Simulation summary

We ran DFT-r2SCAN on elpasolite-type BiKCs2Br6 and found that its electron effective mass is 0.55 m_e.

We ran HISS on Pt3CoCa2 (space group C2/m) and found that its average DOS within approximately ±0.4 eV of the Fermi level is 0.361 states/eV per atom and its largest on-site spin moment is 2.012 μ_B.

When C4H5N3O2 (space group P1) is calculated with DSH, the calculated band gap Eg is 5.1 eV.

We ran PET-MAD-S 1.6 (machine-learned potential) on Y6Mg2N (space group Fm-3m) and found that its GH is 27.24 GPa, its VRH-averaged elastic modulus E is 70.31 GPa, its C11 is 75.22 GPa, its C12 is 46.30 GPa, its C44 is 41.57 GPa and its Voigt-Reuss-Hill Poisson ratio ν_VRH is 0.290.